Calculated properties

With DD-r²SCAN, we obtain for Sr_Hf–Nb_Hf in monoclinic HfO2 (most stable geometry for each charge state) (remark: the pair may not be bound; not checked against measurements) a relaxation volume for q = -3, EF at the VBM of 19.4 Å3 and a relaxation volume in charge state -3 with the Fermi level at the conduction band minimum of 15.7 Å3.
Calculations on ring-opening reaction of cyclo[CH(O)CHCHCHCHCH]* to adsorbed CHCHCHCHCHCHO over Rh(100) with optB88-vdW//rev-vdW-DF2 (remark: the same calculation in rev-vdW-DF2 missed its lab check) yield an activation energy (Ea) relative to the adsorbed reactant state of 0.94 eV.
Calculations on an O atom (of a hydroxyl; neighbours Ga at 1.92 Å (which has 5 O), Zn at 2.09 Å (4 O), Zn at 2.13 Å (4 O); H at 0.979 Å; 0.98 Å from the defect) at interstitial H (charge +1; as a hydroxyl; nearest metals Zn at 2.4 Å, Zn at 2.4 Å, Zn at 2.4 Å, Ga at 2.4 Å and In at 2.7 Å) in underdense amorphous InGaZnO4 of density 5.53 g/cm³ (convolved with a 1 eV broadening function, energies calibrated on the observed peak of ZnO) with LAK with a full core hole on r²SCAN geometries (remark: not checked against measurements; a learned potential made the glass) yield an O K-edge absorption cross section at the 1st of 2 peaks of 1.47 Mb and a peak absorption cross section at the oxygen K edge (2nd peak out of 2) of 1.42 Mb.
Calculations on Zn_In–N_O in c-In2O3 (charge +2, C1 symmetry, local vibrational mode: the only one, mainly a stretch of O-N) with PBEsol at r²SCAN's lattice (remark: its lab check passed, but had no case like this) yield a harmonic wavenumber of 1377 cm-1.
Calculations on NF3 adsorbed on bare GaAs(110) (coverage 0.74 per nm², intact) with r²SCAN+rVV10 (remark: at best metastable, as a reacted form is lower in r2SCAN+rVV10) yield a net charge of the adsorbed species by Bader partitioning of -0.03 e and a ΔE_vac on adsorption of -0.11 eV.
Calculations on gaseous Mo(NCMe)2 (name: bis(acetonitrile)molybdenum) with ωB97M-V//ωB97X-D3(BJ) (remark: not checked against measurements) yield a vertical ionization energy of 7.53 eV, an IE_ad (rearranged cation structure) of 5.11 eV, an electron affinity (vertical) of 0.74 eV and a negative-ion vertical detachment energy of 1.79 eV.
With r²SCAN on HSE06 geometries, we obtain for Pt_Al in wurtzite AlN (charge 0, spin 3/2, about C3v symmetry, nucleus: N with 3 Al at 1.87 to 1.88 Å and 1 Pt at 2.09 Å, 2.09 Å from the atom with the most spin, mean of 3 alike) (remark: in a test radical the isotropic part was over 25% off the all-electron value) an a_iso(¹⁴N) of 10.1 MHz and a ¹⁴N anisotropic hyperfine constant b (A∥ = a + 2b) of 3.17 MHz.
Calculations on a gain peak (mostly the symmetric C-H stretch of CH2 bonded to two C) in the infrared difference spectrum (after less before, reacting groups only, field normal to the surface, 20 cm-1 line width) of the step Si-H* + Ru(EtCp)(dmpd) → Si-Ru(EtCp)* + Hdmpd (dmpd = 2,4-dimethylpentadienyl) on Si(100)-(2×1), with one H on each dimer atom (1.2 nm² cell) with r²SCAN+rVV10 (remark: not checked against measurements; the product may have lower forms) yield an IR intensity gain per cell, expressed as a single line of equal peak height of 15 km/mol.